Simulation summary

CrO (chromium(II) oxide) (space group P4₂/mmc, no. 131) / r2SCAN+U / total magnetic moment per atom: 0.00 Bohr magnetons per atom